First-principles data

When Pa3Te (Pm-3m) is calculated with GGA-PBE, the formation energy from the elements is -0.38 eV/atom.
We ran GGA-PBE on the +1.5%-strained H₃C–Si(NH)–Si–Cl dimer configuration and found that its strain and steric energy penalty is 1.12 eV per dimer.
We ran r2SCAN meta-GGA on the (01-12) surface of Li2SrO2 (P-3m1) and found that its surface energy γ is 0.64 J/m².
We ran r2SCAN meta-GGA on La2NS (R-3m) and found that its formation energy from the elements is -1.99 eV/atom.
When the neutral OV center in 3C-SiC with Sn at the cap site under (+0.1, +0.1, +2)% strain is calculated with r²SCAN with broken-symmetry determinants, the singlet–triplet gap (ES − ET) is 0.18 eV.
We ran r²SCAN+rVV10 on a (213̄1)-oriented LiYSi surface (P6̄2m, #189) and found that its surface energy γ is 1.44 J/m².
When CsSn₂Br₄Cl (I4/mcm, #140) is calculated with r²SCAN+rVV10, the calculated band gap is 2.92 eV.
When zincblende BeS is calculated with r²SCAN+rVV10, the mean atomic volume is 14.3 Å^3/atom.
We ran r2SCAN meta-GGA on BaNiSi (Pnma, #62) and found that its formation energy from the elements is -0.53 eV/atom.
When LaCuSe₂ (P2₁/c, #14) is calculated with DD-r²SCANH with spin-orbit coupling, the calculated band gap is 1.76 eV.
When Ba₂PbUO₆ (P2₁/c, #14) is calculated with r2SCAN meta-GGA, the density ρ is 7.67 g/cm³, the E_hull (compound itself excluded from the hull) is 30 meV/atom and the atomisation energy per atom is 5.86 eV/atom.
When zinc-doped GaSb with a dopant concentration of 10^20.05 cm⁻³, annealed at 400 °C after growth at 700 °C, an anion share of 0.6 and a hydrogen partial pressure of 10^−1 bar is calculated with VASP (PBEsol with hybrid band edges), the log₁₀ of the hole density in cm⁻³ is 20.05, the acceptor energy level is 0.0107 eV, the decimal logarithm of the compensation charge density in cm⁻³ is 17.06, the decimal logarithm of the solubility in atoms per cubic centimetre is 20.36 and the thermodynamic supersaturation is -0.187 eV.
When a (112̄0)-oriented Th₂COSe surface (P3m1, #156) is calculated with r²SCAN+rVV10, the ionization energy calculated with the slab's functional is 3.49 eV and the EA (slab functional) is 2.14 eV.
We ran our DFT code (PBEsol) on AlN: AlN with 1 C and 2 O added, and 2 N removed, in charge state −2, structure 2636e6 and found that its E − E_start is -0.59 eV.
We ran r2SCAN meta-GGA on the Hᵢ defect in Re₅Al₄Si₆ (I4, #79) and found that its binding energy of a single interstitial H atom is -1.71 eV, its change in cell volume induced by one extra hydrogen atom is 4.4 Å^3 and its change in total magnetic moment of the cell on adding one H atom is 0.00 Bohr magnetons.
When LuSF (I4/m) is calculated with r²SCAN, with faces that a learned potential relaxed and DFT didn't, the 5 nm particle formation energy from slabs optimized with a machine learning potential rather than DFT is -3.039 eV/atom.